DFT results

Compound  Case  Theory  Remark  Result
the reaction SiHCl3* → SiHCl2* + Cl* on Co/Si-terminated CoSi(100) precovered with 3.4 CH2CHCH2 per nm²  1.17 nm² cell  harmonic transition-state theory on r2SCAN+rVV10//rev-vdW-DF2  the same calculation in rev-vdW-DF2 missed its lab check on clean surfaces' barriers; the layer rearranges into a higher form than its reference, and a lower one may exist; the barrier may be too high, as the path starts above the reactants' lowest state; the barrier may be too low, as DFT didn't follow the whole path; the slab's lower magnetic state isn't used  decadic logarithm of the forward rate coefficient in s⁻¹ at 200 °C 4.3; decadic logarithm of the forward rate coefficient in s⁻¹ at 300 °C 5.8; decadic logarithm of the forward rate coefficient in s⁻¹ at 400 °C 6.8; log10 of the reverse rate constant in s⁻¹ at 300 °C, per site at unit coverages 1.9
cyclo[CCHCHCH(O)CHCH](ads) + O(ads) → cyclo[CCCHCH(O)CHCH](ads) + OH(ads) on Ir(100)  -  harmonic transition-state theory on r2SCAN+rVV10//rev-vdW-DF2  the same calculation in rev-vdW-DF2 missed its lab check on barriers; the barrier may be too low, as DFT didn't follow the whole path  log10 of the site-normalized forward rate constant in s⁻¹ at unit coverages, 200 °C 0.1; log10 of the site-normalized forward rate constant in s⁻¹ at unit coverages, 300 °C 2.3; log10 of the site-normalized forward rate constant in s⁻¹ at unit coverages, 400 °C 3.9; log10 of the reverse rate constant in s⁻¹ at 300 °C, per site at unit coverages 1.5